compound & space group & method & bulk modulus K [GPa] \\
\hline
NbAl₂LiO₆ & R3 & r2SCAN & 183 \\
MnAs2 & Pnnm & r2SCAN & 72 \\
YRhGe & Pnma & r2SCAN+rVV10 & 131 \\
IrMgBa₄Li₂O₆F₆ & I4/mmm & r2SCAN+rVV10 & 103 \\
TiY₄F₁₆ & P1̄ & r2SCAN+rVV10 & 42 \\
Co7Ge2 & C2/m & r2SCAN & 183 \\
WSc₂B₆ & R3̄m & r2SCAN & 249 \\
Zr(HPO4)F2 & P2 & r2SCAN+rVV10 & 46 \\